Computed values

1. LuB2C (Pbam, No. 55): DFT-HSE06 electronic density of states near the Fermi level (within about 0.4 eV) 0.145 states/eV per atom
2. 2H-tantalum disulfide, As substitutional on Ta (As_Ta), 1 of 8 replaced: rVV10 (remark: doubtful: the cells may differ in a second way, such as a distortion that only some of them made, so their differences needn't come from the stated change) electronic density of states near the Fermi level (within about 0.4 eV) 0.521 states/eV per atom
3. NiPdGe (P4/nmm, No. 129), Fe substitutional on Ni (Fe_Ni), with 25% iron: PBEsol+SOC electronic density of states near the Fermi level (within about 0.4 eV) 0.516 states/eV per atom, net spin magnetic moment per cell 1.315 Bohr magnetons, largest single-site spin moment (m_max) 1.460 Bohr magnetons, largest magnitude of the atomic orbital moment μL 0.038 Bohr magnetons
4. Pd7Co (C2/m, No. 12), Ru substitutional on Co (Ru_Co), 1 of 4 replaced: r2SCAN+rVV10 electronic density of states near the Fermi level (within about 0.4 eV) 1.038 states/eV per atom, spin polarization P close to the Fermi level -30.16 %, net spin magnetic moment per cell 19.11 Bohr magnetons, largest single-site spin moment (m_max) 2.378 Bohr magnetons
5. In6As5Sb (P-1, No. 2), Se substitutional on As (Se_As) (site 2 of 3), 1 of 10 replaced: DFT-r2SCAN electronic density of states near the Fermi level (within about 0.4 eV) 0.406 states/eV per atom
6. PbTi17O18 (R3m, No. 160): GFN1-xTB (tight binding) electronic density of states near the Fermi level (within about 0.4 eV) 1.564 states/eV per atom
7. InNi5P (P4/mmm, No. 123), Ag substitutional on Ni (Ag_Ni) (12-fold site), 1 of 20 replaced: DFT-r2SCAN electronic density of states near the Fermi level (within about 0.4 eV) 0.380 states/eV per atom
8. GaRh5S8 (I-4m2, No. 119): DFT-HSE06 (remark: doubtful: the run may have ended in a false, metastable or unconverged electronic or spin state) electronic density of states near the Fermi level (within about 0.4 eV) 0.477 states/eV per atom
9. IrBaP (P213, No. 198), Se substitutional on P (Se_P), 1 of 8 replaced: DFT-PBEsol electronic density of states near the Fermi level (within about 0.4 eV) 0.275 states/eV per atom
10. Ru2SrGeAs (I4mm, No. 107), Cu substitutional on Ru (Cu_Ru), 1 of 10 replaced: r2SCAN+rVV10 electronic density of states near the Fermi level (within about 0.4 eV) 0.395 states/eV per atom
11. AlZr2Sc (P4/mmm, No. 123): DFT-HSE06 electronic density of states near the Fermi level (within about 0.4 eV) 0.849 states/eV per atom, arithmetic mean of the Voigt and Reuss shear moduli 44.54 GPa, VRH Young's modulus 114.6 GPa, elastic stiffness coefficient c11 138.8 GPa, elastic stiffness coefficient c12 72.83 GPa, elastic stiffness coefficient c13 62.56 GPa
12. Ni5CoFe6Mn3 (Cm, No. 8): DFT-PBEsol (remark: doubtful) electronic density of states near the Fermi level (within about 0.4 eV) 1.327 states/eV per atom, spin polarization P close to the Fermi level -17.29 %, largest single-site spin moment (m_max) 1.572 Bohr magnetons, ΔH_mix relative to MnFe2Co2 (R-3m) and MnFe2Ni2 (R-3m) -2.307 meV/atom
13. Pd2Te3 (R-3c), S substituting for Te, 1 in 18: DFT-HSE06 electronic density of states near the Fermi level (within about 0.4 eV) 0.428 states/eV per atom
14. hexagonal nickel nitride, neutral N interstitial (N_i), 24-atom supercell: DFT-r2SCAN electronic density of states near the Fermi level (within about 0.4 eV) 0.549 states/eV per atom
15. Sn7ZnIr4 (Fd-3m, No. 227), two widely spaced dopants: vdW-DF3-opt1 (remark: doubtful) electronic density of states near the Fermi level (within about 0.4 eV) 0.526 states/eV per atom
16. Pt5LaSb (P-1, No. 2), neutral Sb vacancy defect (Vac_Sb), 42-atom supercell: r2SCAN+rVV10 electronic density of states near the Fermi level (within about 0.4 eV) 0.569 states/eV per atom